DFT results

According to r2SCAN, La$_3$In$_5$O$_{12}$ in Ia$\bar{3}$d has a quadrupole coupling size (O) of 3.54 MHz and a highest NQR line (O) of 0.983 MHz.